First-principles data

According to HSE06, AlGa7N8 in P3m1 (remark: doubtful: it includes the strain energy of another functional's geometry) has a ΔE_mix vs. P63mc AlN and P63mc GaN of 1.842 meV/atom.

According to SCAN0, ordered Al0.5Ga0.5N in Cm (remark: doubtful: it includes the strain energy of another functional's geometry) has a ΔE_mix vs. P63mc AlN and P63mc GaN of 4.676 meV/atom.